DFT results

formula	symmetry	case	lab value	method	result
CrV3SiB4	#59	-	-	GGA-PBE	ρ 5.51 g/cm^3; formation energy with respect to competing phases 50 meV/atom; atomization energy per atom 6.21 eV per atom; electronic density of states at the Fermi level N(EF) 0.32 per eV per atom
strontium lutetium oxide	#63	-	-	r²SCAN	ρ 8.45 g/cm^3; formation energy with respect to competing phases 33 meV/atom; atomization energy per atom 6.72 eV per atom
Li2Ge2Se5	#36	-	-	r²SCAN	ρ 4.02 g/cm^3; formation energy with respect to competing phases 10 meV/atom; atomization energy per atom 3.32 eV per atom
Cs2CeInCl6	Fm-3m	-	-	r²SCAN	ρ 3.18 g/cm^3; formation energy with respect to competing phases 52 meV/atom; atomization energy per atom 3.73 eV per atom
CdTl2BrCl3	#11	-	-	GGA-PBE	ρ 4.70 g/cm^3; formation energy with respect to competing phases 21 meV/atom; atomization energy per atom 2.52 eV per atom
Rb2Ba9O9	I4/mmm	-	-	r²SCAN	ρ 4.94 g/cm^3; formation energy with respect to competing phases 61 meV/atom; atomization energy per atom 4.69 eV per atom; electronic density of states at the Fermi level N(EF) 0.08 per eV per atom
intermetallic MnBe3	#65	nonmagnetic calculation	-	GGA-PBE	ρ 3.82 g/cm^3; atomization energy per atom 3.71 eV per atom; electronic density of states at the Fermi level N(EF) 0.54 per eV per atom
indium chromium fluoride (InCrF5)	#15	-	-	r2SCAN+U+rVV10	ρ 4.33 g/cm^3; formation energy with respect to competing phases 89 meV/atom
cesium lithium scandium chloride (Cs2LiScCl6)	#166	-	-	r2SCAN+rVV10	ρ 3.28 g/cm^3; formation energy with respect to competing phases -23 meV/atom; atomization energy per atom 3.99 eV per atom
Ni2In-type AlZr2	-	-	AlZr2 (phase not stated): density 5.654 g/cm³ (X-ray density)	r²SCAN	ρ 5.64 g/cm^3; formation energy with respect to competing phases 11 meV/atom; atomization energy per atom 5.38 eV per atom; electronic density of states at the Fermi level N(EF) 0.84 per eV per atom
Cu2IO6	#10	-	-	r2SCAN+rVV10	ρ 6.03 g/cm^3; formation energy with respect to competing phases 54 meV/atom; atomization energy per atom 3.44 eV per atom
MnNbWO6	P42nm	-	-	r2SCAN+U	ρ 6.77 g/cm^3; formation energy with respect to competing phases 20 meV/atom